Calculated properties

1. fluorinated monoclinic HfO2(-111), with 18.3 F per nm², surface F atom (bonded to Hf; 0.5 Å below the adsorbate-free surface's top heavy atom) beside intact adsorbed BuSH, coverage 0.76 per nm²: HSE06 ΔSCF on r2SCAN+rVV10 geometries (remark: its lab check passed, but had no case like this; the surface is metastable, as it has a lower form; a bond of the surface opens) BE(F 1s) relative to E_vac of the surface prior to adsorption (single-line experimental calibration) 691.16 eV
2. MeOH adsorbed on GaN(0001), with three Cl for every four top Ga atoms, coverage 0.95 per nm², intact: r2SCAN+rVV10 (remark: the slab has an unscreened polarization field; at best metastable, as a reacted form is lower in r2SCAN+rVV10) E_def(surface) 1.00 eV, energy cost of distorting the adsorbate from its free geometry to its adsorbed geometry 0.12 eV, interaction energy of adsorbate and substrate frozen in their adsorbed geometries -1.76 eV, non-local dispersion part of the adsorption energy -0.24 eV, zero-point energy change upon adsorption (ΔZPE) 0.09 eV, highest normal-mode wavenumber of the adsorbate in the harmonic approximation 3222 cm⁻¹
3. isolated Ag adatom at the A-type step (square microfacet) of Pt(111): r2SCAN+rVV10 (remark: this method missed its lab check on metal adatoms; the slab's magnetism may be an artefact) step-foot adsorption energy, E_ads = E(slab+atom) − E(slab) − E(atom) -3.649 eV
4. wurtzite ZnO with Y on 4.17% of the cation sites and compensating vacancies on 2.08% of the cation sites, stress-free, one quasi-random Zn45Y2O48 cell: HSE (remark: not checked against measurements) c-axis longitudinal speed of sound under open-circuit conditions 6.33 km/s
5. amorphous In-Ga-Zn oxide (In:Ga:Zn = 10:1:1), O atom (of a hydroxyl; neighbours Ga at 1.94 Å (which has 5 O), In at 2.31 Å (4 O), In at 2.52 Å (6 O); H at 0.992 Å; 0.99 Å from the defect) at interstitial H (charge -1; as a hydroxyl; nearest metals Ga at 2.5 Å, In at 2.7 Å, In at 2.9 Å, In at 2.9 Å and In at 2.9 Å): r2SCAN ΔSCF (remark: a learned potential made the glass; metals trap two of the electrons, and in HSE06 such forms are almost never as stable as charge +1; without the cell's charged background, about 0.2 eV higher per unit of positive charge) O 1s core-level binding energy shift relative to the O average in the defect-free film 0.66 eV
6. SiH3SiHSiH3 adsorbed on Si-terminated IrSi(011) (axes b < a < c) precovered with 5.1 F per nm², 1.57 nm² cell: RPBE//rev-vdW-DF2 (remark: the same calculation in rev-vdW-DF2 missed its lab check on clean surfaces; a bond is so stretched that an adsorbate may be little more than its pieces; an adsorbed state may be short-lived) formation energy referenced to gas-phase SiH4 and H2 -0.55 eV
7. carborundum (No. 186), Mg_Si at the C core of the vacancy-type Frank partial, 4H polytype, Burgers vector 1/4[0001], line along ⟨11-20⟩, fault plane (0001), lowest core structure found, one defect per 12.3 Å of line: r²SCAN (remark: not checked against measurements) charge transition level ε(+1/0) at the dislocation core, relative to the bulk VBM 0.92 eV, charge transition level ε(0/-1) at the dislocation core, relative to the bulk VBM 1.16 eV, +1/0 charge-state transition energy in the bulk crystal, away from the dislocation, referenced to the bulk valence band edge 0.06 eV, 0/-1 charge-state transition energy in the bulk crystal, away from the dislocation, referenced to the bulk valence band edge 0.43 eV, -1/-2 charge-state transition energy in the bulk crystal, away from the dislocation, referenced to the bulk valence band edge 0.89 eV
8. Ga2O3 (amorphous), Ga atom (bonded to 5 O; to 4 O without the defect; 3.69 Å from the defect) at an O vacancy (charge +2; the missing O was bonded to 3 Ga; nearest metals Ga at 2.0 Å, Ga at 2.2 Å, Ga at 2.6 Å, Ga at 3.1 Å and Ga at 3.4 Å): HSE06 on r2SCAN geometries (remark: such values missed their lab check; a learned potential made the glass) ⁷¹Ga NMR quadrupolar coupling parameter C_Q 11.6 MHz
9. fluorinated m-HfO2(-111) with 18.3 F/nm², reaction Hf* + 4 F* + 2 C2H6(g) → Hf vacancy + HfF2(C2H5)2(g) + 2 HF(g) at a top Hf atom (originally bonded to 6 F; already out on the surface, 6.3 Å from its lattice site), in a rebuilt form of the surface, 1.31 nm² cell: RPBE//r2SCAN+rVV10 (remark: r2SCAN+rVV10 missed its lab check on which materials etch; the surface has many rebuilt forms, and lower ones may exist; the surface is metastable, as it has a lower form) overall reaction energy per atom removed 5.73 eV
10. hydroxylated MgO(111) at a bridging-OH coverage of 13.1 per nm², band of the Hf-O stretch of O bonded to Hf and three Mg (mixed with the Mg-O stretch of O bonded to Hf and three Mg; one mode per cell) at the reacting site after the step O-H* + Hf(NMe2)4 → O-Hf(NMe2)3* + HNMe2, 0.9 nm² cell: r2SCAN+rVV10 (remark: such values missed their lab check in r2SCAN+rVV10; the product may have lower forms) wave number (harmonic) 675 cm⁻¹, harmonic frequency of the deuterated isotopologue (D replacing H) 674 cm⁻¹
11. amorphous multicomponent oxide with In, Ga and Zn cations in a mole ratio of 5:1:6, 36 Zn atoms, defect-free, quenched sample 5: LAK on r2SCAN geometries (remark: such values missed their lab check; a learned potential made the glass) mean abs(C_Q) of Zn-67 over all sites 22.2 MHz, site-averaged magnitude of the ⁶⁷Zn NMR quadrupolar coupling C_Q (3 sites with 3 O in the first coordination shell) 53.8 MHz, site-averaged magnitude of the ⁶⁷Zn NMR quadrupolar coupling C_Q (22 sites with 4 O in the first coordination shell) 20.5 MHz, site-averaged magnitude of the ⁶⁷Zn NMR quadrupolar coupling C_Q (11 sites with 5 O in the first coordination shell) 17.2 MHz
12. cyclo-CH2CH2CH2CH2CH2CH adsorbed on the Al/Ru-terminated RuAl(110) surface: rev-vdW-DF2 nearest-neighbour C_ads–Ru_surf distance 2.23 Å, nearest-neighbour H_ads–Ru_surf distance 1.80 Å, d_max(C-H) within the adsorbate 1.23 Å, r_max(C–C), adsorbate-internal bonds 1.54 Å
13. Ni-doped (10-13)[1-210] symmetric tilt grain boundary in hcp Ru, substituting for Ru, 1.5 solute atoms per nm²: PBEsol + Landauer transport (remark: the same calculation in r2SCAN missed its lab check on pure metals' clean boundaries; may not be converged) segregation-induced change in GB specific resistance 0.027 fΩ m², resistance–area product (RA) 0.347 fΩ m², ⟨R⟩, average electron reflection probability 37.8 %, Landauer conductance per unit area 1.089 ×10¹⁵ S/m²
14. α-cristobalite SiO2(101) slab bearing 4.9 single silanols (≡Si-OH) per square nanometer of surface, band of the bend of OH bonded to Hf and Ta (mixed with the Hf-O stretch of O bonded to Hf and Ta; the lower in wavenumber of 2 such; one mode per cell) at the reacting site after the step Ta-O-H* + HfCl4 → Ta-O-HfCl3* + HCl (earlier: TaCl5 binds at O-H and loses Cl as HCl, then H2O replaces the grafted group's Cl with OH, releasing HCl (four times)), 1.6 nm² cell: rev-vdW-DF2 (remark: such values missed their lab check in r2SCAN+rVV10; the product may have lower forms) wave number (harmonic) 529 cm⁻¹
15. reaction Ni(CH3C(O)CHC(CH2)O)(acac)* → Ni(acac)* + CH3C(O)CHC(CH2)O* on Ni/Si-terminated NiSi(010) (axes b < a < c), acac: acetylacetonate: optB88-vdW//rev-vdW-DF2 (remark: this method puts whole depositions too far uphill) reaction energy with each species adsorbed separately -0.77 eV
16. Ag (Fm-3m), free-standing 1.19 nm thick (111) film, 5 atomic layers, with 6.9 Cl atoms/nm² adsorbed in an ordered layer on the top face: PBEsol on rescaled r2SCAN geometries (remark: this method missed its lab check on elements' work functions) WF (avg. of top and bottom faces) 5.21 eV
17. amorphous multicomponent oxide with In, Ga and Zn cations in a mole ratio of 2:1:3, In atom (bonded to 6 O at 2.11 to 2.31 Å), defect-free, quenched sample 4: r2SCAN with semicore states (remark: such values missed their lab check, which had only other elements; a learned potential made the glass) QCC C_Q for In-115 230 MHz
18. Ga3AlP4 (P-43m), Fe on Al's site, an ordered alloy, with the pure elements as reservoirs: rev-vdW-DF2 with HSE06 band edges (remark: not checked against measurements) energy of defect formation with the Fermi level at the gap centre 2.17 eV, q minimizing the formation energy E_f(q) at EF = Eg/2 above the VBM -1 e
19. polar orthorhombic (Pca21) Hf0.5Zr0.5O2 with Mg on 6.25% of the cation sites and Ta on 12.5% of the cation sites, stress-free, one quasi-random Hf13Zr13Ta4Mg2O64 cell: DFT-LDA (remark: not checked against measurements) mean optical dielectric constant 5.36
20. 2H-WSe2 (P63/mmc) substitutionally doped with rhenium to 3.2×10²⁰ cm⁻³ (2% of the tungsten sites), bulk layered crystal, periodic array of neutral dopants, at the undoped r2SCAN+rVV10 lattice, site symmetry mm2, no spin-orbit coupling: LAK on r2SCAN+rVV10 geometries (remark: not checked against measurements; another form is close in energy, and other methods may prefer it) change in energy on doping of the lowest component of the split majority-spin conduction band edge -0.527 eV, spectral weight of the lowest-energy component of the split conduction band edge Ec for majority-spin electrons 8 %, shift of the second-lowest majority-spin component of the split CBM relative to the undoped CBM 0.008 eV, spectral weight of the second-lowest level into which the conduction band edge splits, majority spin 69 %, change on doping of the energy of the third-lowest level split off the conduction band edge, majority-spin channel 0.067 eV, majority-spin weight of the third-lowest level split from the CBM 18 %
21. MgAl2O4 spinel (Fd-3m), Pd on Mg's site: HSE E_ZPL (hole capture, initial charge -1) 4.13 eV, relaxation energy E_rel (hole capture, initial charge -1) 1.06 eV, average phonon energy for hole capture in charge state -1 79 meV, lower-bound Huang-Rhys factor for capture of a hole by the defect with charge -1 13.4, classical hole capture barrier (q = -1) 2.22 eV, luminescence peak if a centre of charge -1 captures a hole radiatively 3.07 eV
22. zirconium trialuminide (No. 139), complex of C at an interstitial site and an Al vacancy defect, vacancy on the 4c Al site, D023 structure: GGA-PBEsol (remark: not checked against measurements) defect formation energy relative to the lowest-energy C site at the Al-rich limit where a native defect becomes spontaneous 1.72 eV, defect formation energy relative to the lowest-energy C site at the Zr-rich limit where a native defect becomes spontaneous 0.85 eV, relative formation energy of C (most stable site = 0) at chemical potentials midway between the two limits 1.29 eV
23. single yttrium atom on the (111) face of nickel: transition-state theory on r2SCAN+rVV10 with RPBE's prefactor (remark: this method missed its lab check on barriers; only a scale, as the barrier is under 3 kT) hopping rate per path in the easiest direction at 25 °C 1.5e+11 s⁻¹, hopping rate per path in the easiest direction at 100 °C 2.3e+11 s⁻¹, hopping rate per path in the easiest direction at 250 °C 3.8e+11 s⁻¹, hopping rate per path in the easiest direction at 400 °C 5e+11 s⁻¹
24. bare Au(111), ordered monolayer of the carboxylic acid C13H23F3O2 (R-COOH → RCOO* + ½ H2, R = 12,12,12-trifluorododecyl), 3.43 molecules per nm², 1 per cell: r2SCAN+rVV10 on rev-vdW-DF2 geometries (remark: this kind of calculation missed its lab check; such changes were mostly too negative; without the herringbone reconstruction) work function shift relative to the uncoated surface 0.16 eV